At the r2SCAN meta-GGA level, Ag on C's site in 4H-SiC (space group P63mc) (on the 2b site with 4 Si neighbours at a mean 1.88 Å) (remark: this charge state isn't settled) shows a Bader charge of the Ag atom in charge state +3 of -0.75 e, a Bader charge of the Ag atom in charge state +2 of -0.95 e, a Bader charge of the Ag atom in charge state +1 of -1.17 e and a Bader charge of the Ag atom in charge state -1 of -1.00 e.